When LuAsTe (space group #129) is calculated with PBE, the density is 8.64 g/cm³, the energy above competing phases is 26 meV/atom, the cohesive energy is 4.22 eV/atom and the states at Fermi level is 0.36 per eV per atom. When NaRhH4 (space group Cmcm) is calculated with r²SCAN, the density is 4.01 g/cm³, the energy above competing phases is 41 meV/atom and the cohesive energy is 2.88 eV/atom.